Calculated properties

[PBEsol0] tetragonal SrCu2Al2O6 (space group I4/mcm, No. 140): calculated smallest direct gap = 1.510 eV
[PET-OMat-S (machine-learned potential)] rhombohedral Pd3Au3Sn2 (space group R3m, No. 160): lowest zone-center optical phonon frequency (negative if imaginary) = 33.01 cm^-1